We ran DFT (r2SCAN) on the point defect Cl<sub>i</sub> in germanium (in the lowest-energy configuration along its migration path) (remark: a rival form or path lies close; this method missed its lab check) and found that its minimum principal component of the elastic dipole tensor, charge state +1, Fermi level at the valence band maximum (positive for expansion) is 5.9 eV, its intermediate principal double-force moment of the defect (elastic dipole, positive = expansive), charge +1, Fermi level at the top of the valence band is 7.0 eV and its largest principal value of the elastic dipole tensor in charge state +1 with the Fermi level at the VBM (positive for lattice expansion) is 25.3 eV.